r2SCAN+D4 predicts that Mg₂CuAgSb₂ (P4̄m2) has a D(E) averaged from about 0.4 eV below to about 0.4 eV above EF of 0.102 states/eV per atom. mBEEF predicts that RbBa2TaO5 (Immm) has a V/N of 18 Å³ per atom.